First-principles data

HISS run on monoclinic Ga2O3, Mn replacing Ga (Mn_Ga), on the Ga site with 6 O neighbours at a mean 2.00 Å, net spin 4 μB at charge 0 and 5 μB at charge -1 (remark: such values missed their lab check) finished: reorganization energy in charge state 0, from the optimized geometry of charge state -1 = 1.55 eV, Huang–Rhys S of the final charge state 0 after a vertical transition at the geometry of charge state -1 = 29, effective vibrational energy ħΩ of the charge 0 state along the 0/-1 configuration coordinate = 49 meV, reorganization energy in charge state -1, from the optimized geometry of charge state 0 = 1.62 eV, Huang–Rhys S of the final charge state -1 after a vertical transition at the geometry of charge state 0 = 35, effective vibrational energy ħΩ of the charge -1 state along the 0/-1 configuration coordinate = 42 meV
HISS run on monoclinic HfO2 (P21/c), interstitial N, net spin 0 μB at charge +1 and 1 μB at charge 0, in a metastable form at charge +1 (remark: a lower electronic state was found; from an extrapolated curve; such values missed their lab check) finished: reorganization energy in charge state 0, from the optimized geometry of charge state +1 = 5.56 eV
HSE06 run on cubic diamond (C), substitutional Al impurity (Al_C), net spin 1 μB at charge 0 and 0 μB at charge -1 (remark: such values missed their lab check) finished: reorganization energy in charge state 0, from the optimized geometry of charge state -1 = 0.20 eV, Huang–Rhys S of the final charge state 0 after a vertical transition at the geometry of charge state -1 = 1.8, effective vibrational energy ħΩ of the charge 0 state along the 0/-1 configuration coordinate = 108 meV, reorganization energy in charge state -1, from the optimized geometry of charge state 0 = 0.25 eV, Huang–Rhys S of the final charge state -1 after a vertical transition at the geometry of charge state 0 = 2.0, effective vibrational energy ħΩ of the charge -1 state along the 0/-1 configuration coordinate = 123 meV
DD-r²SCAN run on diamond-cubic Ge, substitutional Ir impurity (Ir_Ge), net spin 0 μB at charge +1 and 1 μB at charge 0 (remark: such values missed their lab check) finished: reorganization energy in charge state +1, from the optimized geometry of charge state 0 = 0.08 eV, Huang–Rhys S of the final charge state +1 after a vertical transition at the geometry of charge state 0 = 7.0, effective vibrational energy ħΩ of the charge +1 state along the +1/0 configuration coordinate = 12 meV, reorganization energy in charge state 0, from the optimized geometry of charge state +1 = 0.02 eV, Huang–Rhys S of the final charge state 0 after a vertical transition at the geometry of charge state +1 = 2.1, effective vibrational energy ħΩ of the charge 0 state along the +1/0 configuration coordinate = 11 meV
DD-r²SCAN run on beta-Si3N4, pair made of B replacing Si and interstitial H (B_Si–H_i), net spin 0 μB at charge 0 and 1 μB at charge -1, in a metastable form at charge 0 (remark: a lower electronic state was found; one charge is never the lowest (negative U); such values missed their lab check) finished: reorganization energy in charge state 0, from the optimized geometry of charge state -1 = 4.93 eV
HSE06 run on 4H-SiC (P6_3mc), Si-site vacancy (V_Si), on the hexagonal site of Si, net spin 2 μB at charge 0 and 3 μB at charge -1, in a metastable form at charge 0 (remark: may be a broken-symmetry spin state; such values missed their lab check) finished: reorganization energy in charge state 0, from the optimized geometry of charge state -1 = 0.24 eV, Huang–Rhys S of the final charge state 0 after a vertical transition at the geometry of charge state -1 = 3.6, effective vibrational energy ħΩ of the charge 0 state along the 0/-1 configuration coordinate = 53 meV, reorganization energy in charge state -1, from the optimized geometry of charge state 0 = 0.24 eV, Huang–Rhys S of the final charge state -1 after a vertical transition at the geometry of charge state 0 = 3.6, effective vibrational energy ħΩ of the charge -1 state along the 0/-1 configuration coordinate = 53 meV
HSE06 run on wurtzite GaN (P63mc), interstitial Ir, net spin 1 μB at charge +2 and 0 μB at charge +1 (remark: one charge is never the lowest (negative U); such values missed their lab check) finished: reorganization energy in charge state +2, from the optimized geometry of charge state +1 = 0.56 eV, Huang–Rhys S of the final charge state +2 after a vertical transition at the geometry of charge state +1 = 13, effective vibrational energy ħΩ of the charge +2 state along the +2/+1 configuration coordinate = 36 meV, reorganization energy in charge state +1, from the optimized geometry of charge state +2 = 0.63 eV, Huang–Rhys S of the final charge state +1 after a vertical transition at the geometry of charge state +2 = 13, effective vibrational energy ħΩ of the charge +1 state along the +2/+1 configuration coordinate = 43 meV
HISS run on zinc-blende InP (F-43m), In-site vacancy (V_In), net spin 2 μB at charge -1 and 1 μB at charge -2 (remark: the same atoms are lower as another defect; the spin is unsure; such values missed their lab check) finished: reorganization energy in charge state -1, from the optimized geometry of charge state -2 = 0.38 eV, Huang–Rhys S of the final charge state -1 after a vertical transition at the geometry of charge state -2 = 29, effective vibrational energy ħΩ of the charge -1 state along the -1/-2 configuration coordinate = 13 meV, reorganization energy in charge state -2, from the optimized geometry of charge state -1 = 0.49 eV, Huang–Rhys S of the final charge state -2 after a vertical transition at the geometry of charge state -1 = 35, effective vibrational energy ħΩ of the charge -2 state along the -1/-2 configuration coordinate = 13 meV
HSE06 run on cubic GaAs, interstitial Ir (Ir_i), net spin 1 μB at charge 0 and 0 μB at charge -1 (remark: such values missed their lab check) finished: reorganization energy in charge state 0, from the optimized geometry of charge state -1 = 0.20 eV, Huang–Rhys S of the final charge state 0 after a vertical transition at the geometry of charge state -1 = 19, effective vibrational energy ħΩ of the charge 0 state along the 0/-1 configuration coordinate = 10 meV, reorganization energy in charge state -1, from the optimized geometry of charge state 0 = 0.28 eV, Huang–Rhys S of the final charge state -1 after a vertical transition at the geometry of charge state 0 = 24, effective vibrational energy ħΩ of the charge -1 state along the 0/-1 configuration coordinate = 11 meV
r2SCAN run on α-Al2O3, interstitial C (C_i), net spin 0 μB at charge +4 and 1 μB at charge +3, in a metastable form at charge +3 (remark: the same atoms are lower as another defect; an unsure charge correction; such values missed their lab check) finished: reorganization energy in charge state +4, from the optimized geometry of charge state +3 = 1.79 eV
DD-r²SCAN run on diamond cubic Si (Fd-3m), Pd on Si's site next to interstitial H, net spin 0 μB at charge +1 and 1 μB at charge 0 (remark: such values missed their lab check) finished: reorganization energy in charge state +1, from the optimized geometry of charge state 0 = 0.13 eV, Huang–Rhys S of the final charge state +1 after a vertical transition at the geometry of charge state 0 = 7.3, effective vibrational energy ħΩ of the charge +1 state along the +1/0 configuration coordinate = 18 meV, reorganization energy in charge state 0, from the optimized geometry of charge state +1 = 0.11 eV, Huang–Rhys S of the final charge state 0 after a vertical transition at the geometry of charge state +1 = 7.1, effective vibrational energy ħΩ of the charge 0 state along the +1/0 configuration coordinate = 16 meV
DD-r²SCAN run on zinc-blende Si0.5Ge0.5 (F-43m), pair made of a Ge-site vacancy and interstitial F (V_Ge–F_i), an ordered alloy, net spin 0 μB at charge +1 and 1 μB at charge 0 (remark: the same atoms are lower as another defect; one charge is never the lowest (negative U); such values missed their lab check) finished: reorganization energy in charge state +1, from the optimized geometry of charge state 0 = 0.14 eV, Huang–Rhys S of the final charge state +1 after a vertical transition at the geometry of charge state 0 = 10, effective vibrational energy ħΩ of the charge +1 state along the +1/0 configuration coordinate = 14 meV, reorganization energy in charge state 0, from the optimized geometry of charge state +1 = 0.15 eV, Huang–Rhys S of the final charge state 0 after a vertical transition at the geometry of charge state +1 = 10, effective vibrational energy ħΩ of the charge 0 state along the +1/0 configuration coordinate = 15 meV